HSE06 gives a Si atom (bonded to 4 Si at 2.36 to 2.63 Å; 2.1 Å from the defect's centre; 3.4 Å into the Si from the interface) at a Si vacancy (charge -1; spin moment 1 μB; 2.1 Å into the Si from the interface) in a stack of SiO2/Si(001) stack under +1.5% biaxial strain (tensile) (remark: one small model of the interface; atoms move off their sites) a ground-state IAO charge of Si of -0.11 e.